DFT results

KAgPtF6 (P312)
functional: PET-MAD-S 1.6+D3(BJ) (machine-learned potential)
bulk modulus: 23 GPa